Calculated properties

r2SCAN+rVV10 on rescaled rev-vdW-DF2 geometries gives interstitially dissolved F in the subsurface region of CoSi2(110) terminated by Co and Si (weakest-bound F at 9.9 atoms/nm² (8/cell), most stable site at 2.15–4.3 Å depth, others still adsorbed) (remark: the same calculation in rev-vdW-DF2 missed its lab check on pure metals; the layer reconstructs the surface, and other reconstructions may be lower; a host atom moved far off its site; reference state: metastable, as a structure with a displaced host atom lies lower) an energy relative to the F adatom of 3.05 eV.